{"compound": "gas-phase reaction SiMe3(Me-amd) → SiMe2(Me-amd) + Me", "system": "Me-amd: N,N'-dimethylacetamidinato", "method": "PBE0-D3(BJ)", "r(Si-C), leaving ligand, reactant geometry [Å]": 1.880, "total bond order to the leaving ligand (Wiberg-Mayer analysis)": 0.87, "compliance-based force constant of the bond that breaks [N/m]": 274, "atoms-in-molecules (AIM) charge on the leaving ligand in the reactant [e]": -0.72, "electronic dissociation energy to unrelaxed fragments [kJ/mol]": 428}
{"compound": "monoclinic (P21/c) Hf0.5Zr0.5O2 with uncompensated vacancies on 3.12% of the O sites", "system": "clamped to the polar phase's (111) plane at 0% biaxial strain, in its own lowest orientation, one quasi-random Hf16Zr16O62 cell", "method": "LDA", "remark": "not checked against measurements; the monoclinic phase is strongly distorted", "one third of the trace of the static dielectric tensor at fixed strain": 28.7, "static relative permittivity perpendicular to the film, strain fixed, long axis ~55° and twofold axis ~55° from the normal, normal in its acute angle": 22.5, "average high-frequency dielectric constant ε_∞": 5.63, "smallest principal static relative permittivity, strain-clamped": 17.2, "intermediate principal static dielectric constant at constant strain": 23.3, "highest principal static relative permittivity at constant strain": 45.5}
{"compound": "amorphous In-Ga-Zn oxide (In:Ga:Zn = 3:2:1)", "system": "In atom (bonded to 5 O; 3.47 Å from the defect) at interstitial H (charge -1; as H on metal; nearest metals In at 1.9 Å, In at 1.9 Å, Zn at 2.7 Å, In at 3.2 Å and In at 3.3 Å)", "method": "r2SCAN", "remark": "not checked against measurements; a learned potential made the glass; usually not the lowest form at this charge; without the cell's charged background, about 0.2 eV higher per unit of positive charge; with the core hole its sign may differ", "ΔE_B(In 1s, initial state) with respect to the pristine-film In average [eV]": -0.13, "initial-state In 1s core-level binding energy shift relative to the same atom in the defect-free structure [eV]": -0.10}
{"compound": "gas-phase dissociative electron attachment e⁻ + SiMe2(iPr) → SiMe2 + iPr⁻", "method": "r2SCAN-D4//ωB97X-D3(BJ)", "remark": "not checked against measurements", "thermochemical threshold at 0 K [eV]": 2.83}